Computed values

We ran r2SCAN+rVV10 on TaMoS3Te in P3m1 (biaxially strained by -2% in the (0001) plane) (remark: doubtful: a missing or small moment may come from starting with too little spin, or none) and found that its near-Fermi-level density of states (DOS, window half-width ≈ 0.2 eV) is 0.824 states/eV per atom and its maximum local spin moment is 0.000 μB.
We ran HSE06 hybrid DFT on HfTaV2Ge2 in P4mm and found that its near-Fermi-level density of states (DOS, window half-width ≈ 0.2 eV) is 0.267 states/eV per atom.
We ran HSE06 hybrid DFT on YScAu in I4mm and found that its near-Fermi-level density of states (DOS, window half-width ≈ 0.2 eV) is 0.617 states/eV per atom and its average vF is 4.001 10⁵ m/s.
When HfV3C2N2 in P3m1 (on the lattice of HfTa3C2N2) is calculated with r2SCAN meta-GGA, the near-Fermi-level density of states (DOS, window half-width ≈ 0.2 eV) is 0.492 states/eV per atom, the near-EF spin polarization is 36.80 % and the maximum local spin moment is 1.203 μB.
We ran rev-vdW-DF2 on La2ScZrP4 in P2/m (on the lattice of Y2ScZrP4) and found that its near-Fermi-level density of states (DOS, window half-width ≈ 0.2 eV) is 0.242 states/eV per atom.
When ScCu2Ga4 in R-3m (on the lattice of ScIr2Ga4) is calculated with HSE12s, the near-Fermi-level density of states (DOS, window half-width ≈ 0.2 eV) is 0.273 states/eV per atom.
We ran DFT-LDA on ordered PbSi1.5Ge2.5 in R3m and found that its near-Fermi-level density of states (DOS, window half-width ≈ 0.2 eV) is 0.141 states/eV per atom.
When L12 Ag3In is calculated with WC, the near-Fermi-level density of states (DOS, window half-width ≈ 0.2 eV) is 0.298 states/eV per atom and the average vF is 12.23 10⁵ m/s.
We ran HSE06 hybrid DFT on SrAgPd2Ga in I-4m2 and found that its near-Fermi-level density of states (DOS, window half-width ≈ 0.2 eV) is 0.295 states/eV per atom.
We ran MS2 on CaCo2Si2N in I4/mmm and found that its near-Fermi-level density of states (DOS, window half-width ≈ 0.2 eV) is 0.578 states/eV per atom.
We ran TM on InBi in P63mc and found that its near-Fermi-level density of states (DOS, window half-width ≈ 0.2 eV) is 0.053 states/eV per atom and its energy relative to the P4/nmm phase is 177.6 meV atom⁻¹.
We ran r2SCAN meta-GGA on W3Rh in Pm-3m and found that its near-Fermi-level density of states (DOS, window half-width ≈ 0.2 eV) is 0.945 states/eV per atom, its average vF is 5.913 10⁵ m/s, its Drude plasma energy ħω_p averaged over directions is 7.940 eV and its ρ0λ averaged over transport directions is 5.039 10⁻¹⁶ Ω m².
We ran DFT (PBEsol) on Fe3Cu3Sb2As in P-6 (remark: not the ground state) and found that its near-Fermi-level density of states (DOS, window half-width ≈ 0.2 eV) is 0.655 states/eV per atom, its near-EF spin polarization is -36.14 %, its second-order elastic constant C11 is 113.8 GPa, its second-order elastic constant C12 is 106.2 GPa, its second-order elastic constant C13 is 70.84 GPa and its second-order elastic constant C33 is 152.6 GPa.
We ran HSE06 hybrid DFT on Ta4CO in C2/m (constrained to the Ta4CN lattice) and found that its near-Fermi-level density of states (DOS, window half-width ≈ 0.2 eV) is 0.343 states/eV per atom.
We ran AM05 on HfSiCSn in R3m and found that its near-Fermi-level density of states (DOS, window half-width ≈ 0.2 eV) is 0.674 states/eV per atom and its average vF is 2.456 10⁵ m/s.
We ran r2SCAN meta-GGA on TaPdSi in P-62m and found that its near-Fermi-level density of states (DOS, window half-width ≈ 0.2 eV) is 0.765 states/eV per atom.